| Formula | Symmetry | System | Functional | Remark | DOS within ~0.4 eV of E_F [states/eV per atom] |
|---|---|---|---|---|---|
| In3SnBi | C2/m | Ga on the In site (next to 3 Bi, 6 In and 3 Sn), 1 in 18 | DFT-PBEsol | doubtful | 0.450 |
| Ti2Sn | P63/mmc | Si substituting for Ti (11-fold site), 1 in 24 | DFT-HSE06 | - | 0.493 |